Calculated properties

r2SCAN meta-GGA predicts that a neutral vanadium vacancy (12-fold site) in TiVCSi in Pmm2, orthorhombic (32-atom host supercell) (remark: doubtful: the average over energy may be far from the value at the Fermi level itself, and can even change the other way) has a density of states within about 0.4 eV of the Fermi level of 0.609 states/eV per atom.

PBEsol+DMFT predicts that orthorhombic Fe3B in Pnma has a largest lasting moment of a d shell in the paramagnet of 1.606 μB, a largest instantaneous moment of a d shell of 2.271 μB and a mass enhancement of the quasiparticles of 2.927.

DSH gives K2CdAsH in P21/m, monoclinic a theoretical widest gap near the Fermi level of 2.151 eV and a theoretical gap between filled and empty levels of 2.151 eV.

PBEsol+SOC predicts that In on the Zn site in cubic zinc dioxide (1 of 16 replaced) has a net spin moment of the cell of 1 μB, a largest spin moment on one atom of 0.395 μB and a largest orbital moment on one atom, in size of 0.000 μB.

r2SCAN+rVV10 gives Pd on the Ni site (next to 6 Al and 6 Ni) in Ni5Al3 in Cmmm, orthorhombic (1 of 20 replaced) a substitution energy of -0.20 eV.

HSE06 hybrid DFT predicts that a neutral Te vacancy (site 1 of 2) in La6GeP2Te3 in P-1, triclinic (vs. pure elements, 36 atoms/cell) (remark: doubtful: it includes the strain energy of another functional's geometry) has a defect formation energy of 4.26 eV.

r2SCAN+SOC gives ZrTi4Ir in C2/m, monoclinic (remark: doubtful: it includes the strain energy of another functional's geometry) an energy of formation of -0.39 eV per atom.

AM05 gives a neutral Se vacancy (site 2 of 2) in LaMn4Se8 in R-3m, rhombohedral (vs. pure elements, 26 atoms/cell) (remark: doubtful: it includes the strain energy of another functional's geometry) a defect formation energy of 0.89 eV.

HSE06 hybrid DFT predicts that the (101) surface of La3Zn2 in I4/mmm (3.7 Å film) (remark: doubtful: it includes the strain energy of another functional's geometry) has a surface energy of 0.91 J/m².

r2SCAN+SOC predicts that Cd on the In site in In2GaBSb4 in Pmm2, orthorhombic (1 of 8 replaced) has a density of states within about 0.4 eV of the Fermi level of 0.170 states/eV per atom.

r2SCAN+rVV10 gives a neutral Pt vacancy in Fe3PtNi4 in R-3m, rhombohedral (vs. pure elements, 32 atoms/cell) (remark: doubtful: it includes the strain energy of another functional's geometry) a defect formation energy of 2.67 eV.

HISS predicts that GeSi5 in R32, rhombohedral has a theoretical smallest direct gap of 1.825 eV.